PBE+D3(BJ) gives beta-GaS [P6$_{3}$/mmc] (-1.6% biaxial strain in the (0001) plane) an E$_{strain}$ of 5.193 meV atom⁻¹ and an average in-plane normal stress (+ tensile, − compressive) of -2.306 GPa.
SCAN predicts that Bi$_{2}$O$_{2}$Se [I4/mmm] (-0.8% biaxial strain in the (110) plane) (remark: doubtful: it includes the strain energy of another functional's geometry) has an E$_{strain}$ of 3.334 meV atom⁻¹.
PET-OMat-S (machine-learned potential) gives Cu$_{3}$Ba$_{2}$LuO$_{6}$ [P4/mmm] (+0.8% uniaxial strain along [001]) an E$_{strain}$ of 0.269 meV atom⁻¹ and a stress along the uniaxial loading direction (positive for tension) of 0.755 GPa.
PET-OMat-S+D3(BJ) (machine-learned potential) gives PbZrBa$_{2}$O$_{6}$ [P4/mmm] (+2% uniaxial strain along [110]) an E$_{strain}$ of 3.644 meV atom⁻¹ and a stress along the uniaxial loading direction (positive for tension) of 3.745 GPa.
SevenNet-l3i5 (machine-learned potential) gives Pb$_{6}$SSe$_{2}$Te$_{3}$ [C2] (+1.6% biaxial strain in the (100) plane) an E$_{strain}$ of 2.057 meV atom⁻¹ and an average in-plane normal stress (+ tensile, − compressive) of 0.588 GPa.
DFT-PBEsol predicts that kesterite-type SnZnCu$_{2}$S$_{4}$ (+1.6% biaxial strain in the (001) plane, other dimensions held) has an E$_{strain}$ of 4.716 meV atom⁻¹ and an average in-plane normal stress (+ tensile, − compressive) of 2.542 GPa.
DFT-PBEsol predicts that ZnSiO$_{3}$ [Cm] (-1% biaxial strain in the (001) plane) has an E$_{strain}$ of 2.063 meV atom⁻¹ and an average in-plane normal stress (+ tensile, − compressive) of -3.036 GPa.
PET-OMat-S (machine-learned potential) predicts that TiHfSr$_{2}$O$_{6}$ [I4/m] (+3.6% biaxial strain in the (001) plane, other dimensions held) has an E$_{strain}$ of 34.27 meV atom⁻¹ and an average in-plane normal stress (+ tensile, − compressive) of 10.79 GPa.
PET-OMAD-S (machine-learned potential) gives Zn$_{3}$MgS$_{3}$Se [R3m] (+1% uniaxial strain along [1-100]) an E$_{strain}$ of 0.475 meV atom⁻¹ and a stress along the uniaxial loading direction (positive for tension) of 0.750 GPa.
PBE+D3(BJ) gives Sb2SSeTe [No. 160] ((0001) in-plane biaxial strain of -0.75%) an E$_{strain}$ of 0.887 meV atom⁻¹ and an average in-plane normal stress (+ tensile, − compressive) of -0.697 GPa.
WC gives TiHfSrBaO$_{6}$ [F-43m] (-0.75% biaxial strain in the (001) plane) an E$_{strain}$ of 1.976 meV atom⁻¹ and an average in-plane normal stress (+ tensile, − compressive) of -2.999 GPa.
DFT-PBEsol gives NbAs [I41md] (-3% biaxial strain in the (100) plane) an E$_{strain}$ of 25.57 meV atom⁻¹ and an average in-plane normal stress (+ tensile, − compressive) of -8.029 GPa.